Calculated properties

RbBiMgSe3 in P21/m
functional: r²SCAN+rVV10
theoretical smallest valence-to-conduction band separation at the same k-point: 2.15 eV
theoretical E_gap with SO coupling: 1.36 eV

C4H4Al2Br6N2 in P21/c
functional: HSE06 hybrid DFT
theoretical smallest valence-to-conduction band separation at the same k-point: 3.08 eV
theoretical E_gap with SO coupling: 2.95 eV

AgCu2FrSe2 in C2/m
functional: r²SCAN+rVV10
theoretical smallest valence-to-conduction band separation at the same k-point: 1.78 eV
theoretical E_gap with SO coupling: 1.72 eV
theoretical minimum vertical band gap in the presence of SOC: 1.75 eV

MgO24S6V3 in P1
functional: HSE06 hybrid DFT
theoretical smallest valence-to-conduction band separation at the same k-point: 1.91 eV